{"formula": "huntite-type YGa3(BO3)4", "sg": "R32", "case": "(01-12) surface, ending in O over YBO (out of YGaB2O2) and O, from the bulk band edges", "xc": "HSE06", "VBM depth below vacuum [eV]": 8.29}
{"formula": "(001)-oriented alpha-Ga₄GeO₈ surface", "sg": "C2/m, monoclinic", "case": "O-terminated, with Ga beneath, from the bulk band edges", "xc": "HSE06", "VBM depth below vacuum [eV]": 9.17}
{"formula": "Ti4CrSi3", "sg": "I4/mcm", "case": "(211) surface, ending in Ti over 2 Ti", "xc": "r²SCAN", "surface energy γ [J m⁻²]": 2.13}
{"formula": "HfTiO4", "sg": "I-4m2", "case": "(101) surface, ending in O over Hf, from the bulk band edges", "xc": "HSE06", "VBM depth below vacuum [eV]": 7.01}
{"formula": "monoclinic ZrO₂", "case": "tantalum–carbon defect pair (Ta_Zr–C_O)", "xc": "HSE06", "remark": "shallow levels aren't counted", "lowest stable q [e]": -1}
{"formula": "(011̄2)-oriented Hf₂VFe₃ surface", "sg": "R3̄m, rhombohedral", "case": "Hf-terminated, with 2 Fe beneath", "xc": "r²SCAN", "work function [eV]": 3.43}
{"formula": "Ba3O", "sg": "Cmme", "case": "(010) surface, ending in half a plane of Ba over Ba and O", "xc": "r2SCAN+rVV10", "surface energy γ [J m⁻²]": 0.40}
{"formula": "HfTaCr4", "sg": "F-43m", "case": "(111) surface, ending in Ta over Cr", "xc": "r²SCAN", "work function [eV]": 4.09}
{"formula": "anatase (TiO₂)", "case": "nitrogen–aluminum defect pair (N_O–Al_Ti)", "xc": "HSE06", "binding energy for Fermi energy at the conduction band edge (energy cost of separating the pair) [eV]": -0.34}
{"formula": "(0001)-oriented ordered MoSe₁.₅S₀.₅ surface", "sg": "P6̄m2, hexagonal", "case": "Se-terminated, with Mo, Se, Se, Mo, Se and S beneath, from the bulk band edges", "xc": "HSE06", "VBM depth below vacuum [eV]": 5.45}
{"formula": "C₁₀H₁₀Na₂O₈S₂", "sg": "P2₁/c, monoclinic", "case": "hydrogen vacancy (V_H), crystallographic site 4e, x/a = 0.32, y/b = 0.24, z/c = 0.87", "xc": "HSE06", "acceptor ionization energy (0/-) [eV]": 3.31, "(0/-) CTL below the CBM [eV]": 0.43}
{"formula": "AgBi₆S₉", "sg": "C2/m, monoclinic", "xc": "r2SCAN+rVV10", "first-neighbor distance r(Ag–S) [Å]": 2.50, "first-neighbor distance r(Bi–S) [Å]": 2.60}
{"formula": "Y₂MgCu₂", "sg": "P4/mbm, tetragonal", "case": "Cuᵢ migration, path: the easiest", "xc": "r2SCAN on a learned potential's paths", "migration barrier E_m [eV]": 0.42}
{"formula": "Cd0.733Sr0.267CN2", "sg": "R-3m", "case": "random alloy", "xc": "r²SCAN", "atomic volume [A^3/atom]": 14.1}
{"formula": "KUBr₆", "sg": "Cc, monoclinic", "xc": "r2SCAN+rVV10", "first-neighbor distance r(U–Br) [Å]": 2.67, "first-neighbor distance r(K–Br) [Å]": 3.26}
{"formula": "(001)-oriented Ca₂InN surface", "sg": "Cmcm, orthorhombic", "case": "Ca₂InN-terminated, with Ca₂InN beneath", "xc": "r²SCAN", "average surface stress (f_xx + f_yy)/2 (positive in tension) [N/m]": 1.0}
{"formula": "KZr(HPO₄)(PO₄)", "sg": "P2/c, monoclinic", "case": "potassium vacancy (V_K), crystallographic site 2e, x/a = 0, y/b = 0.02, z/c = 0.25", "xc": "r2SCAN with HSE06 band edges", "remark": "further charges may be stable", "number of unpaired electrons in the 0 charge state": 1, "number of unpaired electrons in the -1 charge state": 0.00}
{"formula": "ScVO₂(SeO₃)₂", "sg": "P2₁/c, monoclinic", "case": "molybdenum substituting for vanadium (Mo_V)", "xc": "DD-RSH-CAM", "(+/0) CTL above the VBM [eV]": 3.09, "donor ionization energy (+/0) [eV]": 2.66}
{"formula": "C16H36Ag2N4O5", "sg": "C2", "case": "(10-1) surface, ending in H (out of 3 H) over H (out of CH3O), C, CH2O (out of CH3O), 2 H, 2 H (out of 3 H) and O", "xc": "r2SCAN+rVV10", "occupied surface-state energy relative to the VBM [eV]": 0.16, "average surface stress (f_xx + f_yy)/2 (positive in tension) [N/m]": 0.0}
{"formula": "(101)-oriented ScPd₅S surface", "sg": "P4/mmm, tetragonal", "case": "Pd-terminated, with Pd and Pd beneath", "xc": "r²SCAN", "work function [eV]": 4.28}
{"formula": "Bi₈Se₉", "sg": "R3̄m, rhombohedral", "case": "single strontium impurity atom", "xc": "r2SCAN+rVV10", "remark": "it replaces Bi; with a chemical potential of 0.0 eV for the replaced atom", "solution enthalpy referenced to the pure solute element [eV]": -3.81}
{"formula": "(110)-oriented SnO surface", "sg": "Cmce, orthorhombic", "case": "O-terminated, with Sn, pattern: 1 of 2 that end so beneath, from the bulk band edges", "xc": "r2SCAN+rVV10", "VBM depth below vacuum [eV]": 5.05, "experimental value": "SnO (P4/nmm): ionisation energy = 4.65 eV (film, p-type, measured in air, photoelectron spectroscopy in air)"}
{"formula": "(001)-oriented ScIrGe surface", "sg": "Pnma, orthorhombic", "case": "Sc-terminated, with Ge beneath", "xc": "r²SCAN", "displacement of surface scandium atoms away from the middle of the slab [Å]": -0.21}
{"formula": "Hf₀.₇₅Mn₀.₂₅CoGe", "sg": "Pnma, orthorhombic", "case": "random solid solution", "xc": "r²SCAN", "ΔE_f [eV atom⁻¹]": -0.51}